Calculated properties

compound, symmetry, system, theory, remark, result
cubic NaSrHfNbO6, "F-43m, no. 216", +3% biaxial strain in the (001) plane, r2SCAN meta-GGA, -, E(ε) − E(0) 29.00 meV per atom; avg. in-plane stress (+ = tension) 11.32 GPa
Ti2FeIr2PdZnGa, I212121, -, r2SCAN meta-GGA, -, net magnetic moment μ 0.06 Bohr magnetons per atom
monoclinic benzene (C6H6), P21/c, at 1.5 GPa, HSE06+D3, -, longest H bond length in the first coordination shell 1.082 Å
NbZn2In, P4/mmm, -, MS-B86bl, -, atomic volume 16.8 Å³ per atom
triclinic BeAg2SnTe3S, "P1, no. 1", -, HSE06 hybrid DFT, -, ΔE_f -0.34 eV per atom
hexagonal MgIn2P2, "P6_3/mmc, no. 194", -, PET-OMAD-S (machine-learned potential), -, shear modulus (VRH average) 29.07 GPa; E_Hill 75.00 GPa; C11 104.6 GPa; C12 37.88 GPa; C13 35.15 GPa; C33 110.0 GPa
cubic MoCr4Al, "F-43m, no. 216", -, r2SCAN meta-GGA, -, ρ 7.234 g/cc; ⟨d_NN⟩ 2.511 Å; length of lattice vector a 6.723 Å; avg. NN distance at the Mo site (16 neighbors) 2.818 Å
TaTcIrAl, P-43m, -, LAK, -, electronic density of states near the Fermi level (within about 0.4 eV) 0.171 states/eV per atom; total-energy difference E − E(ordered F-43m) 48.30 meV per atom
monoclinic Co3Ni4Pt, "P2/m, no. 10", -, GAM, doubtful: it includes the strain energy of another functional's geometry, ΔE_f -0.01 eV per atom
monoclinic C8H6Te2, "P2_1/c, no. 14", -, r2SCAN+D3(BJ), -, ΔE_f 0.18 eV per atom
ScGa2AlN4, I-4, -, DFT (PBEsol), -, static ε_r 10.9
monoclinic FeAlSi, "C2/m, no. 12", -, DFT (PBEsol), -, ΔE_f -0.33 eV per atom
Si, Ia-3, +1.5% uniaxial strain along [110], HSE06 hybrid DFT, -, E(ε) − E(0) 2.197 meV per atom; uniaxial stress (tension positive) 2.607 GPa
monoclinic C3Br5AuClN, "P2_1/m, no. 11", -, r2SCAN+D4, doubtful: the cell's symmetry or starting geometry may have kept it from a lower structure, hole conductivity effective mass (directional harmonic mean) 2.353 m₀
Cd2Hg3ZnTe6, Cm, at 4 GPa, r2SCANh, -, theoretical minimum direct band gap 0.936 eV
rhombohedral Ca2Cu3Zn, "R-3m, no. 166", -, HSE06 hybrid DFT, -, theoretical energy gap 0.00 eV